* Ga5AlAs6 (Cm), +1.5% biaxial strain in the (001) plane: revPBE+D3 orientationally averaged effective hole mass (harmonic average) 0.070 m_0
* barium calcium hafnium oxide Ba2CaHf3O9 (#38): GGA-PBE (remark: doubtful) orientationally averaged effective hole mass (harmonic average) 1.296 m_0